DFT results

1. trigonal SnGe8Si3 (P3m1, #156): MS2 (remark: doubtful: it includes the strain energy of another functional's geometry) energy of formation 0.07 eV per atom
2. rhombohedral Mo3C2 (R-3c, #167): r²SCAN+SOC energy of formation -0.11 eV per atom [experiment: Mo3C2 (phase not stated): formation enthalpy = -64 kJ/mol]
3. tetragonal Zn3BeO4 (P-4m2, #115): r²SCAN+D3(BJ) energy of formation -1.89 eV per atom
4. tetragonal OsK2O2Br4 (I4/mmm, #139): r²SCAN+D3(BJ)-ATM energy of formation -1.38 eV per atom
5. tetragonal SnCdNa2Se4 (I-4, #82): DFT-r2SCAN energy of formation -0.89 eV per atom
6. trigonal Al2AuAgO4 (P-3m1, #164), 2 + 2 superlattice: DFT-r2SCAN energy of formation -2.18 eV per atom
7. full-Heusler SnCo2Fe: DFT-r2SCAN energy of formation -0.07 eV per atom
8. tetragonal AgPtIn2 (P4/mmm, #123): DFT (LDA) (remark: doubtful: it includes the strain energy of another functional's geometry) energy of formation -0.18 eV per atom